[r²SCAN] VWCr2 [P4/mmm]: lattice constant a = 4.182 Å, lattice constant c = 2.964 Å
[r²SCAN] titanium monosulfide [P-6m2, #187], manganese-for-titanium substitution, site fraction 1/18: lattice constant a = 3.276 Å, lattice constant c = 3.207 Å, mean distance from the doped site to its 6 nearest neighbours = 2.517 Å, change in volume per atom = 0.461 %
[r²SCAN] In2Ti2O7 [C2/m, #12]: lattice constant a = 6.499 Å, lattice constant b = 9.085 Å, lattice constant c = 5.219 Å
[r²SCAN] In6Al2N5P3 [P1, #1], cobalt-for-aluminum substitution (next to 1 N), site fraction 1/4: lattice constant a = 3.651 Å, lattice constant b = 7.028 Å, lattice constant c = 11.33 Å, mean distance from the doped site to its nearest neighbour = 1.870 Å, change in volume per atom = -1.764 %
[r²SCAN] Ruddlesden–Popper Sr3V2O7, potassium-for-strontium substitution (9-fold site), site fraction 1/12: lattice constant a = 3.836 Å, lattice constant c = 20.17 Å, mean distance from the doped site to its 9 nearest neighbours = 2.727 Å, change in volume per atom = 0.865 %
[r²SCAN] scheelite-type barium tungstate, titanium-for-tungsten substitution, site fraction 1/8: lattice constant a = 5.644 Å, lattice constant c = 12.70 Å, mean distance from the doped site to its 4 nearest neighbours = 1.821 Å, change in volume per atom = 0.134 %
[r²SCAN] Mg3BN3 [P63/mmc], Sc substituting for Mg (3-fold site), 1 in 18: lattice constant a = 3.584 Å, lattice constant c = 15.69 Å, mean distance from the doped site to its 3 nearest neighbours = 2.075 Å, change in volume per atom = 0.789 %
[r²SCAN] Ta3Ru [Fm-3m]: lattice constant a = 6.429 Å
[HSE] akimotoite (magnesium metasilicate), gold-for-silicon substitution, site fraction 1/8: lattice constant a = 4.805 Å, lattice constant c = 13.62 Å, mean distance from the doped site to its 6 nearest neighbours = 2.034 Å, change in volume per atom = 3.807 %
[r²SCAN] Cd3ZnS2Se2 [Cmm2, #35], arsenic-for-selenium substitution, site fraction 1/8: lattice constant a = 8.244 Å, lattice constant b = 8.350 Å, lattice constant c = 5.909 Å, mean distance from the doped site to its 4 nearest neighbours = 2.540 Å, change in volume per atom = -0.102 %
[r²SCAN] Li8N2Te [I41md, #109], selenium-for-tellurium substitution, site fraction 1/4: lattice constant a = 7.132 Å, lattice constant c = 10.12 Å, mean distance from the doped site to its 12 nearest neighbours = 2.916 Å, change in volume per atom = -1.661 %
[r²SCAN] La2Ir3PdAl4 [P-4m2, #115], cadmium-for-palladium substitution, site fraction 1/4: lattice constant a = 4.273 Å, lattice constant c = 10.51 Å, mean distance from the doped site to its 4 nearest neighbours = 2.612 Å, change in volume per atom = 0.948 %
[r²SCAN] InAl2As3 [Cm, #8]: lattice constant a = 7.118 Å, lattice constant b = 12.33 Å, lattice constant c = 4.106 Å, density = 4.439 g/cm³, mean distance to the nearest neighbour = 2.480 Å, mean distance from In to its 4 nearest neighbours = 2.631 Å
[r²SCAN] In2Ga3P5 [I-4m2, #119]: lattice constant a = 3.974 Å, lattice constant c = 28.32 Å
[r²SCAN] Cs2VBr6 [Fm-3m, #225], selenium-for-bromine substitution, site fraction 1/24: lattice constant a = 10.77 Å, mean distance from the doped site to its nearest neighbour = 2.173 Å, change in volume per atom = 0.432 %
[r²SCAN] TiTaRu2 [Cmmm]: lattice constant a = 6.251 Å, lattice constant b = 18.63 Å, lattice constant c = 3.102 Å